We ran rev-vdW-DF2 on r2SCAN+rVV10 geometries on the reaction Se-Se + HCl → Se-Cl + H-Se of one molecule with one Se-Se bond in a-As2Se3 (at one 2.33 Å bond picked as typical, with the attacked Se bonded to 1 Se and 1 As, and the leaving Se to 1 Se and 1 As at an angle of 108° to the bond) (remark: the same calculation in r2SCAN+rVV10 missed its lab check on reaction energies; a learned potential made the glass; includes a settling of the glass itself) and found that its ΔE_r with respect to the isolated gas molecule and the empty glass host (exothermic if < 0) is 0.07 eV. We ran r2SCAN on HSE06 geometries on the vacancy-calcium pair (VN–CaGa) in GaN (charge +1, spin 1/2, about Cs symmetry, nucleus: Ga with 4 N at 1.92 to 1.99 Å, 5.31 Å from the atom with the most spin, mean of 2 alike) (remark: rough, as it's sensitive to the k-mesh; the isotropic part lacks core polarization; in a test radical the isotropic part was over 25% off the all-electron value) and found that its gallium-69 contact hyperfine constant is 24.7 MHz and its Ga-69 dipolar hyperfine constant A_dip (A∥ = A_iso + 2A_dip) is 1.68 MHz.